Calculations on Ti2Ru3Al (P4/mmm) (+1.2% biaxial strain in the (001) plane) with AM05 yield a strain energy Es of 5.211 meV/atom and a mean in-plane normal stress in the tension-positive convention of 5.339 GPa.
Calculations on Sr₂OIBr (Ima2) (-1.5% equibiaxial strain in (100)) with r2SCAN+SOC yield a strain energy Es of 1.948 meV/atom and a mean in-plane normal stress in the tension-positive convention of -0.735 GPa.
Calculations on CdZn₄Se₂Te₃ (R3m) (uniaxial strain ∥ [11̄00]: +2%, transverse dimensions constant) with Stillinger-Weber (force field) yield a strain energy Es of 3.126 meV/atom and a uniaxial stress (+ tensile, − compressive) of 1.826 GPa.
Calculations on Li₂Hg₂PSb (R3m) (uniaxial strain ∥ [11̄00]: -1.5%, transverse dimensions constant) with HISS+SOC yield a strain energy Es of 1.372 meV/atom and a uniaxial stress (+ tensile, − compressive) of -1.413 GPa.
Calculations on In₄AlSb₃P₂ (Cm) (+1% equibiaxial strain in (001)) with PET-OMAD-S (machine-learned potential) yield a strain energy Es of 1.273 meV/atom and a mean in-plane normal stress in the tension-positive convention of 0.690 GPa.
With DFT-r2SCAN, we obtain for Cu₄TiTe₄ (I4̄2m) (ε_[110] = +1.5%, uniaxial) a strain energy Es of 1.287 meV/atom and a uniaxial stress (+ tensile, − compressive) of 1.149 GPa.
With MACE-MPA-0 (machine-learned potential), we obtain for MgCdZnO₃ (P3m1) (uniaxial strain ∥ [11̄00]: +1.5%, transverse dimensions constant) a strain energy Es of 1.459 meV/atom and a uniaxial stress (+ tensile, − compressive) of 2.251 GPa.
Calculations on Ba₃MoO₆ (C2/m) ((010)-plane biaxial strain: +2%, cell clamped out of plane) with DFT-r2SCAN yield a strain energy Es of 9.087 meV/atom and a mean in-plane normal stress in the tension-positive convention of 4.067 GPa.